First-principles data

Crystal & Space group & System & Method & Remark & Result \\
\hline
hydroxylated wurtzite ZnO(0001), with 5.6 bridging OH per nm² & - & reaction O-H* + O-GaEt2* → (O)2GaEt* + C2H6 (later ligand exchange; following O-H* + GaEt3 → O-GaEt2* + C2H6; the grafted Ga is bonded to one O and one OH of the surface), 1.08 nm² cell & transition-state theory on r²SCAN+rVV10 & this method missed its lab check on barriers; may be largely strain; the polar slab has an unscreened field & log10 k (k in s⁻¹) at 100 °C -3.6; log10 k (k in s⁻¹) at 200 °C -0.2; log10 k (k in s⁻¹) at 300 °C 2.1; log10 k (k in s⁻¹) at 400 °C 3.7 \\
InAs & F-43m & Ca on In's site at the coherent twin boundary on (111), a rotation twin, charge -1 & DFT-r2SCAN & not checked against measurements & dopant segregation energy at the site closest to the fault plane, taken from the side of the polar fault with the lower dopant energy, negative values meaning segregation is favored -0.045 eV \\
the aqueous cleavage of the Si-O bond of SiF2-O in the ring SiF2O(SiH2O) (a cluster model of strained SiO2) by HF2⁻ & - & 3 further explicit waters, etchant at 1 mol/L, associative path & r²SCAN-D4/SMD//B3LYP-D4 & this method missed its lab check; no saddle was found, so a constrained structure stands in for it & activation free energy from the separated reactants to the first transition state (Si–O bond formation) at 25 °C 25.7 kJ/mol \\
MnCl$_2$ (10-14) & - & reaction Mn* + 2 Cl* + 2 NH3(g) → Mn vacancy + MnCl2(NH3)2(g) at a top Mn atom (originally bonded to 5 Cl), in-plane supercell area: 1.58 nm2 & RPBE//r²SCAN+rVV10 & not checked against measurements & overall energy of reaction per atom etched -0.34 eV \\
dried non-crystalline SiO$_2$ featuring exposed, strained Si sites and free OH groups at an areal density of 1.4 nm⁻² & - & reaction O-H* + SiHCl3 → O-SiHCl2* + HCl, 1.45 nm² periodic slab, gas held at 10 Pa & transition-state theory on r²SCAN+rVV10 & this method missed its lab check on sticking probabilities; a higher saddle may lie on the way; one patch of a glass that a learned potential made; the slab has a lower form; with estimated vibrations & log10 of the net rate per site in s⁻¹ at 150 °C, for this reaction in the absence of competing ones -5.2; log10 of the net rate per site in s⁻¹ at 250 °C, for this reaction in the absence of competing ones -4.3; log10 of the net rate per site in s⁻¹ at 350 °C, for this reaction in the absence of competing ones -3.7; log10 of the net rate per site in s⁻¹ at 450 °C, for this reaction in the absence of competing ones -3.2 \\
gaseous PH2F & - & name: fluorophosphine & ωB97X-D3(BJ) & - & net Hirshfeld charge on the P atom 0.18 e; q$_{Hirshfeld}$ per H atom -0.01 e; net Hirshfeld charge on the F atom -0.16 e \\
hydroxylated (0001) surface of α-Al$_2$O$_3$ with a bridging OH density of 15.3 nm⁻² & - & surface O atom (bonded to H and 2 Al, and to Al of the adsorbate; donating 2 H bonds to O; level with the adsorbate-free surface's top heavy atom) beside intact adsorbed AlCl, surface coverage 0.73 nm⁻² & r²SCAN+rVV10 & partly dissociated, with a bond stretched by over 18% & oxygen–hydrogen bond length 0.98 Å; minimum bond distance r$_{min}$(O–Al) 1.87 Å; longest O–Al bond 2.02 Å; length of the O-Al bond to the adsorbed species 2.01 Å; minimum hydrogen–acceptor distance in hydrogen bonds donated to oxygen 1.98 Å \\
Zr$_5$Sn$_3$C & P6$_3$/mcm & at the r2SCAN equilibrium geometry & HSE06 + Boltzmann transport with a constant mean free path & the same calculation in r2SCAN missed its lab check; so anisotropic that a polycrystal's value can lie far from the mean & apparent charge-carrier density from the modulus of the mean Hall constant at 295 K 1.56 ×10²² cm⁻³; ratio of Hall mobility to mean free path (in nm) at 295 K 1.74 cm2/V·s \\